Computed values

According to r2SCAN+U+rVV10, RbCuCl3 (rubidium copper trichloride) in C2/c has a zz component of the Rb electric-field-gradient tensor in its principal axis system of 3.28 ×10²¹ V/m², an EFG asymmetry parameter η at the Rb site of 0.30, an abs(CQ) for Rb of 10.6 MHz, a highest zero-field quadrupole resonance frequency of the Rb nuclei of 5.37 MHz, a zz component of the Cu electric-field-gradient tensor in its principal axis system of -15.8 ×10²¹ V/m² and an EFG asymmetry parameter η at the Cu site of 0.31.
According to r2SCAN+U, BiFe2SnO6 in P1 has a zz component of the Bi electric-field-gradient tensor in its principal axis system of 7.48 ×10²¹ V/m², an EFG asymmetry parameter η at the Bi site of 0.81, an abs(CQ) for Bi of 76.3 MHz, a highest zero-field quadrupole resonance frequency of the Bi nuclei of 12.0 MHz, a zz component of the Sn electric-field-gradient tensor in its principal axis system of 3.45 ×10²¹ V/m² and an EFG asymmetry parameter η at the Sn site of 0.15.
At the r2SCAN+rVV10 level, Y8RhGe3Te4 in R-3m shows a zz component of the Ge electric-field-gradient tensor in its principal axis system of -1.20 ×10²¹ V/m², an EFG asymmetry parameter η at the Ge site of 0.70, an abs(CQ) for Ge of 5.70 MHz and a highest zero-field quadrupole resonance frequency of the Ge nuclei of 0.912 MHz.
At the r2SCAN+rVV10 level, C13H8CuN4O6 in P-1 shows a zz component of the Cu electric-field-gradient tensor in its principal axis system of -13.1 ×10²¹ V/m², an EFG asymmetry parameter η at the Cu site of 0.23, an abs(CQ) for Cu of 69.6 MHz and a highest zero-field quadrupole resonance frequency of the Cu nuclei of 35.1 MHz.
According to r²SCAN, CoPd in Pmma has a zz component of the Co electric-field-gradient tensor in its principal axis system of -0.21 ×10²¹ V/m², an EFG asymmetry parameter η at the Co site of 0.05, an abs(CQ) for Co of 2.17 MHz, a highest zero-field quadrupole resonance frequency of the Co nuclei of 0.464 MHz, a zz component of the Pd electric-field-gradient tensor in its principal axis system of 0.54 ×10²¹ V/m² and an EFG asymmetry parameter η at the Pd site of 0.74.
According to r²SCAN, BaZnSnF6 in P3 has a zz component of the Ba electric-field-gradient tensor in its principal axis system of -6.40 ×10²¹ V/m², an EFG asymmetry parameter η at the Ba site of 0.00, an abs(CQ) for Ba of 36.5 MHz, a highest zero-field quadrupole resonance frequency of the Ba nuclei of 18.2 MHz, a zz component of the Zn electric-field-gradient tensor in its principal axis system of 4.95 ×10²¹ V/m² and an EFG asymmetry parameter η at the Zn site of 0.00.
According to r2SCAN+rVV10, C13H11ClCuN3 in Cmc21 has a zz component of the Cu electric-field-gradient tensor in its principal axis system of -11.5 ×10²¹ V/m², an EFG asymmetry parameter η at the Cu site of 0.37, an abs(CQ) for Cu of 61.0 MHz, a highest zero-field quadrupole resonance frequency of the Cu nuclei of 31.2 MHz, a zz component of the Cl electric-field-gradient tensor in its principal axis system of 8.70 ×10²¹ V/m² and an EFG asymmetry parameter η at the Cl site of 0.30.
At the r²SCAN level, ScMn6P4 in P-6m2 shows a zz component of the Sc electric-field-gradient tensor in its principal axis system of -0.85 ×10²¹ V/m², an EFG asymmetry parameter η at the Sc site of 0.94, an abs(CQ) for Sc of 4.55 MHz and a highest zero-field quadrupole resonance frequency of the Sc nuclei of 0.881 MHz.
According to r2SCAN+rVV10, HgGaAlTe4 in I-4 has a zz component of the Ga electric-field-gradient tensor in its principal axis system of 1.14 ×10²¹ V/m², an EFG asymmetry parameter η at the Ga site of 0.00, an abs(CQ) for Ga of 4.70 MHz, a highest zero-field quadrupole resonance frequency of the Ga nuclei of 2.35 MHz, a zz component of the Al electric-field-gradient tensor in its principal axis system of -0.41 ×10²¹ V/m² and an EFG asymmetry parameter η at the Al site of 0.00.
According to r²SCAN, Ca2Cu2Al in Immm has a zz component of the Ca electric-field-gradient tensor in its principal axis system of -1.34 ×10²¹ V/m², an EFG asymmetry parameter η at the Ca site of 0.60, an abs(CQ) for Ca of 1.32 MHz, a highest zero-field quadrupole resonance frequency of the Ca nuclei of 0.273 MHz, a zz component of the Cu electric-field-gradient tensor in its principal axis system of 5.38 ×10²¹ V/m² and an EFG asymmetry parameter η at the Cu site of 0.27.
According to r²SCAN, RaY2Si2O7F2 in P-1 has a zz component of the Ra electric-field-gradient tensor in its principal axis system of -28.6 ×10²¹ V/m² and an EFG asymmetry parameter η at the Ra site of 0.89.
At the r2SCAN+U level, Ni2GaO2(BO3) in Pbam shows a zz component of the Ga electric-field-gradient tensor in its principal axis system of 5.70 ×10²¹ V/m², an EFG asymmetry parameter η at the Ga site of 0.81, an abs(CQ) for Ga of 23.6 MHz, a highest zero-field quadrupole resonance frequency of the Ga nuclei of 13.0 MHz, a zz component of the B electric-field-gradient tensor in its principal axis system of 2.69 ×10²¹ V/m² and an EFG asymmetry parameter η at the B site of 0.08.